First-principles data

PBEsol+D3(BJ) gives Si3As4 (Fd-3m) a volume per atom of 19.1 Å³/atom.
MACE-MPA-0 (machine-learned potential) gives AgPdH3 (P63/mmc) a volume per atom of 9.9 Å³/atom.